| Compound | Space group | System | Theory | Remark | Result |
|---|---|---|---|---|---|
| Ru | P63/mmc | cleavage through a sheet of Mg on Ru sites in the (0001) plane, 3.95 Mg per nm² or 1 per 4 primitive cells of the plane, neutral cell, cut between atomic planes 2.13 Å apart, with Mg on the relaxed surface after cleaving | r2SCAN | - | WF (of the face with Mg) 4.5 eV |
| OH-terminated α-Al2O3(0001) with a bridging-OH coverage of 15.3 per nm² | - | reaction O-H* + AlCl3 → O-AlCl2* + HCl (first ligand exchange), 1.37 nm² cell | r2SCAN+rVV10 | this method missed its lab check on barriers | ΔE‡ (from the adsorbed state) 1.12 eV; transition-state energy relative to the separated reactants -1.86 eV; reverse barrier from the adsorbed products 0.30 eV; E_a,overall incl. desorption (largest energy increase from any state to a later one) 1.38 eV |
| a-InGaZnO (In:Ga:Zn = 1:1:4) | - | O atom (bonded to 2 In and 1 Zn; 3.18 Å from the defect) at an O vacancy holding one H (charge +1; as H on metal; the missing O was bonded to 4 Zn; nearest metals Zn at 1.9 Å, Zn at 2.1 Å, Zn at 2.4 Å, Zn at 2.8 Å and Zn at 2.9 Å) | r2SCAN | such values missed their lab check; a learned potential made the glass | C_Q (e²qQ/h) of ¹⁷O 5.17 MHz; quadrupolar asymmetry parameter η_Q 0.58 |
| hydroxyl-covered monoclinic HfO2(-111) with OH densities of 2.3 nm⁻² (terminal) and 2.3 nm⁻² (bridging) | - | O atom (in C8H13HfO; bonded to C and Hf, and to Hf of the surface) of the adsorbed product of the step O-H* + Hf(MeCp)2Me(OMe) → O-Hf(MeCp)Me(OMe)* + MeCpH, coverage 0.76 per nm² | PBEsol ΔSCF on r2SCAN+rVV10 geometries | its lab check passed, but had no case like this; the product may have lower forms | binding energy E_b of the oxygen 1s level with respect to the vacuum level of the surface without adsorbates (calibrated to one measured line) 537.04 eV; O 1s binding energy shift relative to the substrate peak 1.69 eV |
| α-quartz SiO2(0001) with an initial geminal silanol density of 9.7 OH nm⁻², following HF adsorption at 0.7 nm⁻² | - | 1.44 nm² cell | r2SCAN+rVV10 | - | mean net atomic charge (Bader) of added H with 1 O neighbors 0.59 e; r(H-O), average bond length for added H atoms bonded to 1 O 0.960 angstrom |
| polar orthorhombic (Pca21) ZrO2 with Ti on 6.25% of the cation sites | - | clamped to the polar phase's (001) plane at +3% biaxial strain, in its own lowest orientation, one quasi-random Zr30Ti2O64 cell | HSE06 on r2SCAN+rVV10 geometries | not checked against measurements | energy relative to the polar orthorhombic Pca2_1 film -20.4 meV per formula unit |
| otherwise H-covered 4H-SiC(000-1) with bilayer steps | - | reaction Cl* + H* → HCl(g) (recombinative desorption) at an atom of a step's edge and a top atom bonded to it (Si-Cl and C-H), 2.62 nm² cell | r2SCAN+rVV10 | not checked against measurements | reaction energy including product desorption 3.96 eV; reaction energy with products still adsorbed 3.61 eV; ΔE_des of the gaseous product 0.35 eV |
| wurtzite Al0.67Sc0.33N with Ga on 25% of the cation sites | - | stress-free, one quasi-random Al20Sc16Ga12N48 cell, uniform polarization reversal through the layered hexagonal structure | LDA | the same calculation in r2SCAN+rVV10 missed its lab check; real films switch at far lower fields | intrinsic coercive field for forward switching, from the steepest slope of the energy path 12.5 MV/cm; intrinsic E_c from the steepest slope of the path (backward) 13.0 MV/cm |
| gaseous Nb(SiCl3)Cl4 | - | - | ωB97X-D3(BJ) | - | electric dipole moment 0.85 D |
| gas-phase dissociative ionization e⁻ + TiCpCl → TiCl + Cp⁺ + 2 e⁻ | - | - | ωB97M-V//ωB97X-D3(BJ) | not checked against measurements; unsure, as CCSD(T) disagrees | thermodynamic threshold energy at 0 K 12.91 eV |
| single Mo adatom on Cu(100) with Pt in a quarter of its top layer | - | - | r2SCAN+rVV10 | functionals disagree on its spin; the added element's arrangement is assumed | shortest adatom–Cu bond length at the saddle point of the hop with the lowest activation energy 2.44 angstrom; h_TS of the easiest hop (zero at the clean surface's outermost atom) 1.88 angstrom; Bader charge in the transition state (TS) of the easiest hop 0.51 e; magnitude of the adatom's Hirshfeld magnetic moment (spin only) at the easiest hop's transition state 4.16 μB |
| bare AlN(10-10) | - | etch step *AlCl + HCl(g) → *AlCl-Cl + H (on 1 N) (HCl splitting its H-Cl bond; once the site has reacted with 1 HCl), 0.93 nm² cell | r2SCAN+rVV10 | the saddle covers only a later part of the step | change in the slab's outward dipole per simulation cell on going from the unreacted surface to the saddle point 0.02 e Å |
| amorphous InGaZnO4 (cooled at 3 K/ps) | - | O atom (bonded to 1 Ga and 2 Zn; to 2 Ga and 2 Zn without the defect; 2.13 Å from the defect) at an O vacancy (charge 0; the missing O was bonded to 2 In, 1 Ga and 1 Zn; nearest metals Zn at 1.5 Å, In at 1.9 Å, Ga at 2.1 Å, In at 3.0 Å and Ga at 3.6 Å) | HSE06 on r2SCAN geometries | such values missed their lab check; a learned potential made the glass; includes a lasting rearrangement of the glass | C_Q (e²qQ/h) of ¹⁷O 6.17 MHz |
| the gas-phase dissociation Hf(MeCp)2Me(OMe)⁺ → Hf(MeCp)Me(OMe) + MeCp⁺ | - | - | ωB97M-V//ωB97X-D3(BJ) | not checked against measurements; a ground state's spin is unsure | energy change on dissociation at 0 K 4.62 eV |
| AlCl3 adsorbed on bare RuAl(110) | - | coverage 1.00 per nm², intact | r2SCAN+rVV10 | at best metastable, as a reacted form is lower in r2SCAN+rVV10 | ΔΦ_ads 0.32 eV |
| anatase TiO2 | I41/amd | N on O's site, charge 0, spin 1/2, about C2v symmetry, nucleus: N with 3 Ti at 1.98 to 2.07 Å, part of the defect and with the most spin | HSE06 | this charge is never the stable one | integrated p spin density inside the atomic PAW sphere 0.524 electrons |
| C | Fd-3m | interstitial Cl, in the lowest form on its migration path | PBEsol | the same calculation in r2SCAN missed its lab check | relaxation volume for q = -1, E_F at the VBM 18.1 Å³; relaxation volume ΔV_rel of the -1 charge state, Fermi energy at the conduction band edge 17.3 Å³ |
| the reaction Mo(CH2CHCH2)* + O* → Mo* + CH2CH(CH2)O* on Mo(111) | - | - | rev-vdW-DF2 | this method puts whole depositions too far uphill | ΔE_rxn (species adsorbed separately) 1.53 eV |
| GaN/SiO2 heterostructure formed on the polar surfaces of GaN | - | interstitial H (charge -1; 3.7 Å into the amorphous SiO2 from the interface at the N face (000-1) of GaN; nearest its centre are H at 0.0 Å, Ga at 1.5 Å and O at 2.8 Å) in a stack | PBEsol on HSE06 geometries | atoms' shifts narrowly missed their lab check; one small model of the interface | defect-induced initial-state Si 2p core-level shift for one atom 4.0 Å from the defect center -0.50 eV; defect-induced initial-state O 1s core-level shift for one atom 4.0 Å from the defect center -0.31 eV; defect-induced initial-state Si 2p core-level shift for one atom 4.1 Å from the defect center -0.52 eV; defect-induced initial-state O 1s core-level shift for one atom 4.1 Å from the defect center -0.43 eV |
| Si(100)-(2×1), with one NH2 and one H on each dimer, and every NH2 on the same side of the row | - | recoil ejection of SiH from the surface, kick along the outward normal to the group SiH as a whole, which has 3 Si-Si bonds to the surface and whose Si lies 2.28 Å below the highest atom, 1.18 nm² cell at 0 K, one trajectory after a recoil of 9.659 eV | r2SCAN molecular dynamics | - | net rise of the SiH over the first 6.85 fs 0.54 angstrom; net rise of the SiH over the first 14.22 fs 1.05 angstrom; net rise of the SiH over the first 22.77 fs 1.54 angstrom; net rise of the SiH over the first 33.27 fs 2.02 angstrom; net rise of the SiH over the first 46.27 fs 2.52 angstrom; net rise of the SiH over the first 62.04 fs 3.03 angstrom |
| KNbO3(001) thin-film capacitor (polar tetragonal P4mm phase) with Ni-terminated NiAl(001) electrodes at zero bias (short circuit) | - | 17 cation planes thick, ending in NbO2, CsCl-type NiAl strained to fit the film, abrupt single-domain model | r2SCAN+rVV10 | not checked against measurements; sensitive to the k-mesh; carriers spilled into the film in r2SCAN+rVV10, so barriers and fields reflect a pinned band edge, not the interface | D at the film center 30.0 μC/cm2 |
| Zn(C2H5)F* fragmentation step giving ZnF* + C2H5* on an W(110) slab | - | - | harmonic transition-state theory on optB88-vdW//rev-vdW-DF2 | the same calculation in rev-vdW-DF2 missed its lab check on barriers; no saddle, as the path falls straight to the products; further bonds break past the saddle | 300 °C reverse rate constant per site at unit coverages, log10(k/s⁻¹) 8.4; log10 of the reaction probability per incident gas molecule at 300 °C 0.0 |
| otherwise H-covered Si(001)-2×1, with one Ga atom in the nearest like top site that isn't bonded to the site | - | reaction SiHCl3(g) → SiHCl2* + Cl* (dissociative adsorption) at the two atoms of one dimer (bare Si and bare Si), no H on Ga, 2.36 nm² cell | transition-state theory on HSE06-D3(BJ)//r2SCAN+rVV10 | r2SCAN+rVV10 missed its lab check on barriers | log10 k (s⁻¹) for barrier crossing from the adsorbed state, 800 °C 10.9; log10 k (s⁻¹) for barrier crossing from the adsorbed state, 1000 °C 11.1 |
| the gas-phase dissociative ionization e⁻ + SiH2(C2H4) → SiH2 + C2H4⁺ + 2 e⁻ | - | - | B2GP-PLYP-D3(BJ)//ωB97X-D3(BJ) | not checked against measurements | thermodynamic threshold energy at 0 K 12.20 eV |
| the Σ9 (111)/(-1-15)[1-10] asymmetric tilt grain boundary in bcc Nb | - | - | r2SCAN | not checked against measurements; may depend on the cell's size | ideal work of separation 3.75 J/m^2 |
| surface reaction CH3C(CH)OH_ads → CH3C(C)OH_ads + H_ads on single-crystal Rh(111) | - | - | RPBE//rev-vdW-DF2 | - | transition-state energy relative to the adsorbed reactant 0.03 eV |
| an interstitial N2 molecule in amorphous In-Ga-Zn oxide (In:Ga:Zn = 1:4:1) | - | at a site beside a void where it rests at charge 0 as an N2 molecule, with N bonded to no metal, and N bonded to no metal, Fermi level at the conduction band minimum, against N2 gas | DD-PBE0 | a learned potential made the glass; not checked against measurements; without dispersion; one site in one model | E_f (q = 0) 1.51 eV |
| single gas-phase pair of neutral He and La atoms | - | lowest electronic state found, relative to the separate atoms | scalar-relativistic Hartree-Fock | not checked against measurements | V(r = 1.4 Å) 7.783 eV; V(r = 1.5 Å) 5.472 eV; V(r = 1.6 Å) 3.824 eV; V(r = 1.8 Å) 1.867 eV; V(r = 2 Å) 0.958 eV; V(r = 2.2 Å) 0.542 eV |
| ZrO2 on SiO2/Si(001) | - | mean line of the regular O atoms inside the amorphous SiO2 on the channel's lower face in a stack | PBEsol on HSE06 geometries | one small model of the interface | spread (standard deviation) of initial-state 1s core-level shifts among oxygen atoms 0.31 eV |
| gas-phase reaction Zn(acac)2 + H2O → Zn(OH)(acac) + Hacac | - | acac: acetylacetonato | r2SCAN-D4//PBE0-D3(BJ) | not checked against measurements | reaction enthalpy at 298 K 92.7 kJ/mol |
| monoclinic (P21/c) ZrO2 with Gd on 18.8% of the cation sites and compensating vacancies on 4.69% of the O sites | - | stress-free, one quasi-random Zr26Gd6O61 cell | r2SCAN | not checked against measurements | direction-averaged optical permittivity 4.64 |
| substitutional lanthanum at the Zr site in the 180° polarization domain wall lying on (010) in Pca2_1 ZrO2 | - | with the tetragonal pattern kept and the polar layers in register, charge -1, defect at (0, 0, 0) of the non-polar parent's cell, one defect per 54 Å² of wall | r2SCAN+rVV10 | not checked against measurements; the wall slides freely from some places; uncorrected for its images' field, which can attract the wall | defect–domain-wall binding energy (positive = attractive) 0.210 eV |